Computed values

DFT-r2SCAN predicts that SnBeCuLiS₄ (I4̄, no. 82) has an electronic permittivity by r2SCAN of 6.67. DFT-r2SCAN predicts that CaIn2SnN4 (Pmn21) has an electronic permittivity by r2SCAN of 6.61.